Simulation summary

IGZO, O primary knock-on atom (PKA), layered structure with Ga/Zn ordering, lattice parameters b < a < c, bonded to 1 Ga and 3 In, 182-atom cell, 0 K, knock-on direction roughly 3° off [010], 43° away from the nearest bond direction, path passing 0.2 Å from the O atom 3.3 Å ahead, one trajectory after a 15.7 eV recoil by r2SCAN molecular dynamics -> final PKA displacement 3.7 angstrom